Computed values

W-Pt-Ni compound WPt6Ni [P4/mmm], neutral platinum-site vacancy (next to 8 Pt and 4 W), 32-atom cell | vdW-DF (remark: doubtful) | net spin moment of the cell: 1.511 μB
iridium cobalt germanide IrCoGe2 [P4/mmm] | PET-OMat-S (machine-learned potential) | elastic constant C44: 16.81 GPa | Poisson's ratio (Hill average): 0.411 | longitudinal speed of sound in a polycrystal: 4.050 km/s | transverse speed of sound in a polycrystal: 1.571 km/s | elastic Debye temperature: 221.3 K
Sn3SiSe5O3 [C2] | DFT-PBEsol | volume: 23.3 Å³ per atom
ilmenite-type NiTiO3, substitutional magnesium impurity at the nickel site, 1 in 8 | DFT (r2SCAN) (remark: not the ground state) | lattice constant a: 5.027 Å | lattice constant c: 13.75 Å | mean distance from the doped site to its 6 nearest neighbours: 2.083 Å | change in volume per atom: 0.266 %
tungsten rhenium telluride WReTe4 [P-1] | r²SCAN+D3(BJ) | density of states within about 0.4 eV of the Fermi level: 0.313 states/eV per atom
TaHf2S4Se2 [Cm] | HSE06+D3(BJ) | theoretical band gap: 0.00 eV
Hf-Ti-Rh-In compound HfTi5Rh8In2 [P2/m] | DFT (r2SCAN) | density: 9.854 g/cm³ | mean distance to the nearest neighbour: 2.648 Å | mean distance from Hf to its 8 nearest neighbours: 2.738 Å | mean distance from Ti to its 8 nearest neighbours: 2.712 Å
Heusler HfPd2Sn [Fm-3m], (110) surface, 11.5 Å film | r²SCAN+SOC | density of states within about 0.2 eV of the Fermi level: 0.565 states/eV per atom